Crystal & Space group & Case & Functional & Remark & Result \\
\hline
AuNiPd2 & R-3m & - & PBEsol & - & K_0 195 GPa \\
Fe5Co2Ni & Pm & - & HSE12s & - & electronic density of states near the Fermi level (within about 0.4 eV) 0.286 states/eV per atom; DOS spin polarization near E_F -22.41 %; largest atomic spin magnetic moment 3.263 μB \\
Ga3In2AsSb4 & Imm2 & (100) face, 4.4 Å thick film & r2SCAN & - & mean nearest-neighbour distance 2.594 angstrom; separation of the film's two opposite outermost atomic planes 3.393 angstrom; shortest interatomic distance 2.392 angstrom \\
CaPS3 & - & neutral Ca-site vacancy (V(Ca)) in a sheet, vs. pure elements, 40 atoms/cell & PBEsol & - & E_f 6.87 eV \\
Sn6Fe6Ti & P6/mmm & neutral Fe-site vacancy (V(Fe)), vs. pure elements, 39 atoms/cell & r2SCAN+rVV10 & not the ground state; doubtful: it includes the strain energy of another functional's geometry & E_f 0.67 eV \\
PbPdF6 & R-3 & substitutional Cl impurity at the F site (Cl(F)), 1 out of 24 & PBEsol & - & energy of substitution 1.39 eV \\
IrSbAs & P2_1/c & (001) face, 11.7 Å thick film & r2SCAN & - & mean nearest-neighbour distance 2.471 angstrom; separation of the film's two opposite outermost atomic planes 9.955 angstrom; shortest interatomic distance 2.362 angstrom \\
Zn2AuY3 & P-3m1 & - & PBEsol & - & electronic density of states near the Fermi level (within about 0.2 eV) 0.804 states/eV per atom \\
AlGa3N2As2 & Cm & (010) face, 7.1 Å thick film & r2SCAN+SOC & - & VBM depth below vacuum 5.13 eV \\
InSn3 & I4/mmm & (100) surface, 7.0 Å film & HISS & doubtful: it includes the strain energy of another functional's geometry & surface energy σ 0.39 J/m^2 \\
Zn8S5Se3 & Pmm2 & substitutional Br impurity at the Se site (Br(Se)) (site 2 of 2), 1 out of 6 & PBEsol & - & energy of substitution 1.54 eV \\
BiAg2F8 & C2/m & - & rev-vdW-DF2 & - & electronic density of states near the Fermi level (within about 0.4 eV) 0.381 states/eV per atom \\